First-principles data

| crystal | symmetry | system | theory | remark | result |
|---|---|---|---|---|---|
| WRh5 | P-62m, No. 189 | - | rMS-RPBEl | doubtful: it includes the strain energy of another functional's geometry | energy of formation -0.19 eV/atom |
| RuAgCu2 | P3m1, No. 156 | - | DFT-r2SCAN | doubtful | volume 13.7 Å³/atom |
| Mg13Ag2 | P-1 | Pb substituting for Ag, 1 in 6 | DFT-r2SCAN | - | lattice constant a 5.832 Å; lattice constant b 7.742 Å; lattice constant c 7.938 Å; mean distance from the doped site to its 9 nearest neighbours 3.102 Å; change in volume per atom 1.462 % |
| (110)-oriented In6PSb5 surface | C2/m, No. 12 | 7.9-Å-thick slab | MACE-MPA-0 (machine-learned potential) | - | surface energy 0.18 J/m2 |